First-principles data

Calculations on the reaction Mo((CH3)3CN)(N(CH3)2)* → Mo(N(CH3)2)* + (CH3)3CN* on Mo(110) with rev-vdW-DF2 (remark: this method missed its lab check; no saddle was found on the path) yield an energy of the proposed path's top above the adsorbed reactant of 0.15 eV. With optB88-vdW//rev-vdW-DF2, we obtain for the reaction Al(CH3CH(CH2)CH3)3* → Al(CH3CH(CH2)CH3)2* + CH3CH(CH2)CH3* on Al-terminated θ-CuAl2(001) precovered with 2.7 CH3CH(CH2)CH3 per nm² (1.83 nm² surface supercell) (remark: the same calculation in rev-vdW-DF2 missed its lab check on clean surfaces' barriers; the layer rearranges into a higher form than its reference, and a lower one may exist; it may split as it lands; the search may have missed a lower arrangement of the layer; no saddle, as the path falls straight to the products) an energy of the proposed path's top above the adsorbed reactant of 0.20 eV. With rev-vdW-DF2, we obtain for *RuO₂ → *RuO + *O on Ru(0001) predosed with silicon to 15.7 atoms nm⁻² (1.02 nm² surface supercell) (remark: this method missed its lab check on clean surfaces' barriers; the layer is metastable; no saddle was found on the path) an energy of the proposed path's top above the adsorbed reactant of 0.09 eV, an energy of the proposed path's top above the separately adsorbed products of 0.47 eV and an energy of the proposed path's top relative to the gas-phase reactant of -6.26 eV. Calculations on the reaction Al(CH3CH(CH2)CH3)2(Me-amd)* → Al(CH3CH(CH2)CH3)2* + Me-amd* on Al-terminated RuAl(100) (Me-amd: N,N'-dimethylacetamidinate) with optB88-vdW//rev-vdW-DF2 (remark: the same calculation in rev-vdW-DF2 missed its lab check; no saddle was found on the path) yield an energy of the proposed path's top above the adsorbed reactant of 0.10 eV and an energy of the proposed path's top relative to the gas-phase reactant of -1.89 eV. With RPBE//rev-vdW-DF2, we obtain for the reaction AlCpI* → Al(Cp)* + I* on Al/Ni-terminated NiAl(110) (remark: no saddle was found on the path) an energy of the proposed path's top above the adsorbed reactant of 0.00 eV. Calculations on the dissociation of adsorbed AlHF into adsorbed AlF and H on Ir(111) with r2SCAN+rVV10//rev-vdW-DF2 (remark: the same calculation in rev-vdW-DF2 missed its lab check; a bond is so stretched that an adsorbate may be little more than its pieces; no saddle was found on the path) yield an energy of the proposed path's top above the adsorbed reactant of 0.19 eV. Calculations on breakdown of Rh(CO)₄ already adsorbed on rhodium (111) into Rh(CO)₃* and CO* with rev-vdW-DF2 (remark: this method missed its lab check; a ligand is bound by another atom than usual; no saddle, as the path falls straight to the products) yield an energy of the proposed path's top above the adsorbed reactant of 0.02 eV. With rev-vdW-DF2, we obtain for the dissociation of adsorbed Zn(C₂H₅)F into adsorbed Zn(C₂H₅) and F on W(110) (remark: this method missed its lab check; an adsorbate has partly split; no saddle, as the path falls straight to the products; the top lies below the separated reactants or products) an energy of the proposed path's top above the adsorbed reactant of -0.03 eV. With optB88-vdW//rev-vdW-DF2, we obtain for the reaction O2* → 2 O* on Ni/Si-terminated NiSi(010) (axes b < a < c) (remark: the same calculation in rev-vdW-DF2 missed its lab check; it probably has a faster way to split; no saddle was found on the path) an energy of the proposed path's top above the adsorbed reactant of 0.00 eV and an energy of the proposed path's top relative to the gas-phase reactant of -3.36 eV. Calculations on AlH(CH₃)₂(a) → AlH(CH₃)(a) + CH₃(a) at the Al-terminated Al₃Ti(110) surface with r2SCAN+rVV10//rev-vdW-DF2 (remark: the same calculation in rev-vdW-DF2 missed its lab check; no saddle was found on the path; the top lies below the separated reactants or products) yield an energy of the proposed path's top above the adsorbed reactant of 0.00 eV and an energy of the proposed path's top relative to the gas-phase reactant of -1.71 eV. With rev-vdW-DF2, we obtain for the reaction SiCl3* → SiCl2* + Cl* on Si-terminated MnP-type RhSi(011) (axes b < a < c) (remark: this method missed its lab check; no saddle, as the path falls straight to the products; the top lies below the separated reactants or products) an energy of the proposed path's top above the adsorbed reactant of -0.07 eV. With r2SCAN+rVV10//rev-vdW-DF2, we obtain for the reaction AlH(N(CH3)2)* → Al(N(CH3)2)* + H* on Al-terminated γ-TiAl(110) (remark: the same calculation in rev-vdW-DF2 missed its lab check; no saddle, as the path falls straight to the products; the slab's lower magnetic state isn't used) an energy of the proposed path's top above the adsorbed reactant of 0.30 eV.